Simulation summary

Crystal, System, Method, Remark, Formation energy relative to CH4(g) and H2(g) [eV], Adsorption energy penalty vs. the clean surface (positive = weaker binding) [eV]
CH3CC on Ru/Si-terminated RuSi(110) (CsCl type) with 14.4 Si/nm² precoverage, simulation cell of 0.97 nm² in the surface plane, optB88-vdW//rev-vdW-DF2, the same calculation in rev-vdW-DF2 missed its lab check on clean surfaces, 3.49, -0.10